Q: What does HSE give for a Zr atom (bonded to 1 H at 1.88 Å and 8 O at 2.11 to 2.62 Å; bonded to the added H; 4.0 Å into the orthorhombic Hf0.5Zr0.5O2 from the interface) at interstitial H (charge -1; 4.2 Å into the orthorhombic Hf0.5Zr0.5O2 from the interface) in a stack of amorphous SiO<sub>2</sub> with an orthorhombic Hf<sub>0.5</sub>Zr<sub>0.5</sub>O<sub>2</sub>(100) overlayer (remark: one small model of the interface; the alloy is an ordered stand-in)?
A: The intrinsic-atomic-orbital (IAO) charge of Zr (ground state) is 1.50 e.

Task: estimate the HSE result for a Zr atom (bonded to 7 O at 2.12 to 2.36 Å; 1.9 Å from the defect's centre; 2.6 Å into the amorphous ZrO2 from the interface) at an O vacancy (charge 0; 4.2 Å into the amorphous ZrO2 from the interface) in a stack of amorphous ZrO<sub>2</sub> on an amorphous Al<sub>2</sub>O<sub>3</sub> substrate (remark: one small model of the interface; includes a wider rearrangement of the stack).
Answer: intrinsic-atomic-orbital (IAO) charge of Zr (ground state) 1.33 e